Simulation summary

orthorhombic Nb6Mo5Zn [Immm, orthorhombic]; r²SCAN; CIELAB lightness 83; CIE a* 0.00; yellowness (b*) 4; CIELAB chroma 4
monoclinic BaIr2P2 [C2/c, monoclinic]; r²SCAN; CIELAB lightness 71; CIE a* 4; yellowness (b*) 5; CIELAB chroma 6
orthorhombic Ba2RuRhGa6 [Immm, orthorhombic]; r²SCAN; CIELAB lightness 75; CIE a* 3; yellowness (b*) -1; CIELAB chroma 4
monoclinic Zr2Ni2P3 [C2/m, monoclinic]; r²SCAN; CIELAB lightness 74; CIE a* 0.00; yellowness (b*) 1; CIELAB chroma 1
Rh5CuIn6 [P2/m]; r²SCAN; CIELAB lightness 74; CIE a* 2; yellowness (b*) 7; CIELAB chroma 7
orthorhombic La2Zn3In5 [Ibam, orthorhombic]; r²SCAN; CIELAB lightness 82; CIE a* 1; yellowness (b*) -2; CIELAB chroma 2
Eu2Tc2O7 pyrochlore; r²SCAN; CIELAB lightness 52; CIE a* -2; yellowness (b*) 0.00; CIELAB chroma 2
orthorhombic HoWC2 [Pnma, orthorhombic]; r²SCAN; CIELAB lightness 74; CIE a* 1; yellowness (b*) 3; CIELAB chroma 4
YNi3Ga2 [P6/mmm]; r²SCAN; CIELAB lightness 81; CIE a* 3; yellowness (b*) 13; CIELAB chroma 13
tetragonal LaMnC [P4/nmm, tetragonal]; r2SCAN+rVV10; CIELAB lightness 75; CIE a* 4; yellowness (b*) 5; CIELAB chroma 7
orthorhombic CeZn2 [Imma, orthorhombic]; r²SCAN; CIELAB lightness 81; CIE a* 0.00; yellowness (b*) 6; CIELAB chroma 6
orthorhombic La3Au4Ge4 [Immm, orthorhombic]; r²SCAN; CIELAB lightness 75; CIE a* 1; yellowness (b*) 2; CIELAB chroma 2
tetragonal Ti3Mn2Pt [P4/mmm, tetragonal]; r²SCAN; CIELAB lightness 81; CIE a* 0.00; yellowness (b*) -1; CIELAB chroma 1
orthorhombic La6ScMg5 [Cmmm, orthorhombic]; r²SCAN; CIELAB lightness 81; CIE a* 4; yellowness (b*) 0.00; CIELAB chroma 4
monoclinic La8Ga2Al [C2/m, monoclinic]; r²SCAN; CIELAB lightness 85; CIE a* -1; yellowness (b*) 0.00; CIELAB chroma 1
ThCu4Au [F-43m]; r²SCAN; CIELAB lightness 83; CIE a* -5; yellowness (b*) 5; CIELAB chroma 7
tetragonal CrPt2Au [P4/mmm, tetragonal]; r²SCAN; CIELAB lightness 83; CIE a* -1; yellowness (b*) -2; CIELAB chroma 2
La2AuSi [P21/m]; r²SCAN; CIELAB lightness 76; CIE a* 1; yellowness (b*) 1; CIELAB chroma 1
ScIr2Ga7 [I4/mmm]; r²SCAN; CIELAB lightness 76; CIE a* 0.00; yellowness (b*) -1; CIELAB chroma 2
orthorhombic Y2PdPtAl4 [Amm2, orthorhombic]; r²SCAN; CIELAB lightness 79; CIE a* 1; yellowness (b*) 3; CIELAB chroma 3
hexagonal Hf4InSnB2 [P-6m2, hexagonal]; r²SCAN; CIELAB lightness 73; CIE a* 2; yellowness (b*) 2; CIELAB chroma 3
orthorhombic BaPdGe2 [Cmcm, orthorhombic]; r²SCAN; CIELAB lightness 72; CIE a* 3; yellowness (b*) 6; CIELAB chroma 7
orthorhombic ScPtCu [Cmcm, orthorhombic]; r²SCAN; CIELAB lightness 73; CIE a* -1; yellowness (b*) 2; CIELAB chroma 2
orthorhombic Y2NiIn2Sn4 [Cmmm, orthorhombic]; r²SCAN; CIELAB lightness 78; CIE a* 2; yellowness (b*) -1; CIELAB chroma 3